DFT results

Compound & Symmetry & System & Functional & Remark & Result \\
\hline
AlGaLa$_{2}$O$_{6}$ & No. 148 & - & DFT-LDA & - & volume per atom 11.0 Å³ per atom \\
CdSiMoO6 & P312 & neutral Si self-interstitial, 27-atom cell, from the pure elements & GGA-PBE & doubtful: it includes the strain energy of another functional's geometry & formation enthalpy -1.16 eV \\